SnMoTe4 (space group P-6m2)
functional: rVV10
N(E) within ~0.2 eV of E$_{F}$: 0.405 states/eV per atom

Ru3Zn (space group P4/mmm)
functional: DFT (LDA)
N(E) within ~0.2 eV of E$_{F}$: 1.142 states/eV per atom
Fermi-surface average of v$_{F}$: 3.808 10⁵ m/s